{"formula": "Zr2GeSi3N8", "sg": "R-3m", "xc": "r2SCAN", "remark": "doubtful: it includes the strain energy of another functional's geometry", "excess enthalpy over a mechanical mixture of R-3m Ge3Si3N8 and R-3m Zr3Si3N8 [meV/atom]": 45.08}